Computed values

Formula & Symmetry & Case & Theory & Result \\
\hline
MgCdZn4O6 & P3m1 & - & SevenNet-l3i5 (machine-learned potential) & elastic constant C44 26.96 GPa; Poisson's ratio (Hill average) 0.372; longitudinal speed of sound in a polycrystal 5.658 km/s; transverse speed of sound in a polycrystal 2.556 km/s; elastic Debye temperature 364.3 K \\
CdPb4S4Se & R3m & +1.5% uniaxial strain along [11-20] & SevenNet-0 (machine-learned potential) & volume 26.4 Å³/atom \\
In2Ga4PSb5 & Cm & on the lattice of In2Al4PSb5 & HSE06 & calculated band gap 0.41 eV \\
TlInF6 & R-3 & - & HISS & calculated band gap 5.59 eV \\
InAl4NSb4 & I-4 & at 1 GPa & PET-OMat-S (machine-learned potential) & volume 24.9 Å³/atom \\
Si5Ge3C2 & Cm & at 12 GPa & r2SCAN & lattice constant a 11.71 Å; lattice constant b 3.449 Å; lattice constant c 8.620 Å; density 4.213 g/cm³; mean distance to the nearest neighbour 1.986 Å; shortest distance from Si to its first shell of neighbours 1.869 Å \\
In3S4 & C2/m & on the lattice of Bi3S4 & SCAN+rVV10 & density of states within about 0.2 eV of the Fermi level 0.174 states/eV per atom \\
CrPtPd6 & P4/mmm & - & PBEsol & volume 14.4 Å³/atom \\